We ran r2SCAN on bcc W(110) with one adsorbed Al atom per cell (114 Å² surface cell) and found that its average interfacial W-Al bond length (added atoms to substrate) is 2.72 Å.